Simulation summary

According to r2SCAN, VO$_{5}$As (Pna2$_{1}$) has a V–O nearest-neighbor distance of 1.62 Å and an As–O nearest-neighbor distance of 1.64 Å. At the r2SCAN+rVV10 level, HgH$_{2}$F$_{3}$ (P2$_{1}$/m) shows a H–F nearest-neighbor distance of 0.98 Å and a Hg–F nearest-neighbor distance of 2.22 Å. At the r2SCAN+U level, CrGaNiO$_{4}$ (P4$_{1}$22) shows a Ga–O nearest-neighbor distance of 1.85 Å, a Cr–O nearest-neighbor distance of 1.98 Å and a Ni–O nearest-neighbor distance of 2.04 Å. At the r2SCAN+rVV10 level, C9H16N2O3 (P-1) shows a H–O nearest-neighbor distance of 0.98 Å, a C–H nearest-neighbor distance of 1.09 Å, a C–O nearest-neighbor distance of 1.23 Å and a C–N nearest-neighbor distance of 1.34 Å. According to r2SCAN, CoSc$_{6}$As$_{2}$ (P-62m) has a Sc–Co nearest-neighbor distance of 2.61 Å and a Sc–As nearest-neighbor distance of 2.83 Å. According to r2SCAN, In$_{3}$Cu$_{2}$Sr (Cmcm) has a Cu–In nearest-neighbor distance of 2.61 Å and a Sr–In nearest-neighbor distance of 3.49 Å. At the r2SCAN level, AgYSe$_{2}$ (P-3m1) shows an Y–Se nearest-neighbor distance of 2.87 Å and an Ag–Se nearest-neighbor distance of 2.91 Å. According to r2SCAN+rVV10, UPdCsS$_{3}$ (Cmcm) has a Pd–S nearest-neighbor distance of 2.40 Å, a U–S nearest-neighbor distance of 2.67 Å and a Cs–S nearest-neighbor distance of 3.49 Å. At the r2SCAN level, Ga$_{3}$Ru$_{2}$Ni (P4/mmm) shows a Ni–Ga nearest-neighbor distance of 2.54 Å and a Ru–Ga nearest-neighbor distance of 2.55 Å. At the r2SCAN+rVV10 level, NpAgCs$_{2}$I$_{6}$ (P-3m1) shows an Ag–I nearest-neighbor distance of 3.05 Å, a Np–I nearest-neighbor distance of 3.09 Å and a Cs–I nearest-neighbor distance of 4.19 Å. At the r2SCAN level, Re$_{2}$SrBa$_{2}$O$_{9}$ (R-3m) shows a Re–O nearest-neighbor distance of 1.83 Å, a Sr–O nearest-neighbor distance of 2.71 Å and a Ba–O nearest-neighbor distance of 2.81 Å. At the r2SCAN+rVV10 level, Fr2Rb5O2Br3 (I4/mmm) shows a Rb–O nearest-neighbor distance of 2.73 Å, a Fr–O nearest-neighbor distance of 2.76 Å and a Rb–Br nearest-neighbor distance of 3.56 Å.